First-principles data

Formula & Space group & Case & Method & Theoretical E$_{gap}$ [eV] \\
\hline
ordered Sc$_{0.5}$In$_{0.5}$N & Pmmn, #59 & - & hybrid DFT (HSE06) & 2.91 \\
CsKSeS & P3m1 & - & hybrid DFT (HSE06) & 2.18 \\
ordered CsK$_{1.5}$Na$_{0.5}$H$_{2}$F & C2, #5 & - & M06-2X & 5.85 \\
ordered Sc$_{0.5}$Al$_{0.5}$N & R3m, #160 & biaxial ε$_{∥}$ = -2%, (11$\bar{2}$0) plane & LAK & 3.60 \\
cadmium iridium germanide (CdIr$_{2}$Ge$_{2}$) & I4/mmm, #139 & - & DFT (r2SCAN) & 0.00 \\
intermetallic Ti$_{2}$V$_{2}$Ir & I4/mmm, #139 & - & hybrid DFT (HSE06) & 0.00 \\
CdGeAsSb & Cc & - & DFT (r2SCAN) & 0.00 \\
calcium magnesium vanadium iodide (CaMgVI$_{6}$) & P312, #149 & biaxial ε$_{∥}$ = +2%, (0001) plane & r2SCANh & 3.58 \\
L12 CoPd$_{3}$ & - & - & HSEsol & 0.00 \\
ordered HgSe$_{0.25}$Te$_{0.75}$ & Pm, #6 & with the lattice vectors of Cd$_{4}$SeTe$_{3}$ & DFT (r2SCAN) & 0.00 \\
Cd1 Cu2 Hf1 Se2 Te2 & Fmm2, #42 & under biaxial strain of +1% in the (001) plane, other dimensions fixed & hybrid DFT (HSE06) & 1.58 \\
Ge2 O8 Ta1 Y1 & I$\bar{4}$, #82 & - & DFT-PBEsol & 3.43 \\